First-principles data

Compound & Space group & Functional & ΔE$_{f}$ [eV per atom] \\
\hline
MgSi10C10 & R3m & HSE & -0.24 \\
AlY$_{3}$Te$_{6}$ & I4$_{1}$/amd, tetragonal & r²SCAN & -1.35 \\
Li3Pb2Lu3Te8 & R-3m & r²SCAN+rVV10 & -1.15 \\
VBe$_{2}$N$_{3}$ & Cc, monoclinic & r²SCAN & -1.09 \\